{"formula": "gaseous TiF2Cl2⁺", "case": "doublet, cation of: dichlorodifluorotitanium", "xc": "ωB97X-D3(BJ)", "Hirshfeld charge on the Ti atom [e]": 0.86, "Hirshfeld charge on each F atom [e]": -0.12, "Hirshfeld charge on each Cl atom [e]": 0.19, "Hirshfeld spin population on the Ti atom": -0.02, "Hirshfeld spin population on each F atom": 0.00, "Hirshfeld spin population on each Cl atom": 0.51}